DFT results

At the PBEsol level, the (10-10) face of Mg2ZnO3 (P-3m1, #164) (5.2 Å thick film) shows a theoretical band gap of 1.33 eV.